DFT results

With RPBE on rescaled r2SCAN geometries, we obtain for tungsten carbide [P-6m2, #187] an enthalpy of formation of -0.19 eV per atom. In experiments on it, the formation enthalpy is -38.09 kJ/mol, or -0.1974 eV/atom (298 K).

With r2SCAN-D4//PBE0-D3(BJ), we obtain for gaseous Co(iPr-amd)2 (iPr-amd: N,N'-diisopropylacetamidinato) an energy of the doublet relative to the quartet of 37.2 kJ/mol.

Calculations on the reaction [CH3O3S]* + Ru(tmm)(CO)3 → [CH3O3S]Ru(tmm)(CO)2* + CO (Ru(tmm)(CO)3 = tricarbonyl(trimethylenemethane)ruthenium) at a full inhibitor layer of methanesulfonic acid (bound by MeSO3H → CH3SO3* + ½ H2; 5.7 per nm²) on Ru (0001), bare (10 Pa gas pressure, 1.57 nm² cell) with transition-state theory on optB88-vdW//r2SCAN+rVV10 (remark: not checked against measurements; a product has no bond to the surface, and might desorb; an unconfirmed saddle; with estimated vibrations) yield a base-10 logarithm of the reverse rate coefficient in s⁻¹ at 250 °C of 3.0.

With DD-r2SCAN, we obtain for a nearest-neighbor H$_{i}$–Zr$_{Hf}$ pair in monoclinic hafnium oxide [P2$_1$/c, #14] (M$_{tot}$ = 1 μ_B at q = 0, M$_{tot}$ = 0 μ_B at q = -1, metastable state at q = 0) (remark: one charge is never the lowest (negative U); such values missed their lab check) a classical (Franck-Condon) emission energy for radiative electron capture at charge 0 of 1.35 eV and a vertical optical ionization energy, electron to the conduction band, initial charge state -1 of 5.20 eV.